Simulation summary

compound, symmetry, functional, atomic volume [Å³ per atom]
YBiV2O8, I-4m2, DFT (r2SCAN), 13.8